When monoclinic ZrSi2 (No. 15) is calculated with SCAN+rVV10, the density of states within about 0.4 eV of the Fermi energy is 0.257 states/eV per atom.

When orthorhombic Al4Zn3La2Mg (No. 21) is calculated with WC, the density of states within about 0.4 eV of the Fermi energy is 0.341 states/eV per atom.

When a neutral Zr self-interstitial (Zr_i) in rhombohedral ZrP (No. 160) (28-atom cell) is calculated with DFT-PBEsol, the density of states within about 0.4 eV of the Fermi energy is 0.365 states/eV per atom.

When the neutral Al vacancy (VAl) (site 1 of 2) in tetragonal Al4Ni2CoIr (No. 107) (32-atom cell) is calculated with hybrid DFT (HSE06), the density of states within about 0.4 eV of the Fermi energy is 0.290 states/eV per atom.

When tetragonal CdPb2S2Se (No. 139) is calculated with DFT (LDA), the density of states within about 0.4 eV of the Fermi energy is 0.156 states/eV per atom.

When a Cr dopant on a Nb site (CrNb) in rhombohedral WNbTa2C3 (No. 160) (1 in 4) is calculated with DFT (r2SCAN), the density of states within about 0.4 eV of the Fermi energy is 0.379 states/eV per atom, the electron spin polarization in an energy window around EF is 4.62 %, the total magnetization of the cell is 1.814 μ_B and the largest atomic spin magnetic moment is 2.190 μ_B.

When a Sn dopant on an In site (SnIn) (site 1 of 5) in orthorhombic In7AgBa2 (No. 21) (1 in 21) is calculated with DFT (r2SCAN), the density of states within about 0.4 eV of the Fermi energy is 0.344 states/eV per atom.

We ran rev-vdW-DF2 on monoclinic PbGeSe3 (No. 10) and found that its density of states within about 0.4 eV of the Fermi energy is 0.499 states/eV per atom.

We ran DFT-PBEsol on the neutral Sr vacancy (VSr) (site 5 of 7) in tetragonal Sr15Ba (No. 123) (32-atom cell) and found that its density of states within about 0.4 eV of the Fermi energy is 1.417 states/eV per atom.

When a Pb dopant on a Ga site (PbGa) (next to 6 Ga and 6 Ta) in trigonal Ga2MoTa3C2 (No. 156) (1 in 8) is calculated with optB88-vdW, the density of states within about 0.4 eV of the Fermi energy is 0.440 states/eV per atom.

We ran optPBE-vdW on a Zn dopant on a Pd site (ZnPd) (site 4 of 4) in tetragonal Sn2GaPd9 (No. 123) (11.1% Zn) and found that its density of states within about 0.4 eV of the Fermi energy is 0.301 states/eV per atom.

We ran DFT (r2SCAN) on a Cd dopant on a Si site (CdSi) in hexagonal Y5Si3 (No. 193) (1 in 18) and found that its density of states within about 0.4 eV of the Fermi energy is 0.612 states/eV per atom.